Calculated properties

Calculations on O interstitial near the a-Al2O3/β-Ga2O3(-201) interface (4.2 Å into the β-Ga2O3 from interface 1, bonded to 2 O at charge +2, bonded to 3 Ga at charge -2, Fermi level at the VBM of β-Ga2O3, against O2 molecules) with r²SCAN (remark: one site in one model; its depth differs with its charge; not checked against measurements) yield a defect formation energy in charge state +1 of 1.56 eV.

With B2GP-PLYP-D3(BJ)//ωB97X-D3(BJ), we obtain for the gas-phase dissociative electron attachment e⁻ + MoCl(NCMe)2 → MoCl(NCMe)⁻ (rearranged) + MeCN (NCMe: acetonitrile) (remark: not checked against measurements) a minimum energy thermochemically required for the reaction at 0 K of 0.65 eV.

With HSE06-D3(BJ)//r²SCAN+rVV10, we obtain for the reaction Co* + 2 Cl* + 2 Hhfac(g) → Co(hfac)2(g) + 2 HCl(g) at the added Co atom (originally bonded to 4 Cl) on CoCl2(10-14) plus one CoCl2 unit (1.49 nm² cell) (remark: r2SCAN+rVV10 missed its lab check on which materials etch; another spin state is close in energy) an overall reaction energy, normalized per atom removed of 0.73 eV.

Calculations on Fe on Mg's site in MgO (Fm-3m) (net spin 4 μB at charge 0 and 3 μB at charge -1) with r²SCAN (remark: this method missed its lab check) yield a (0/-) level relative to the valence band maximum of 5.07 eV and a (0/-) level's depth below the conduction band minimum of 0.62 eV.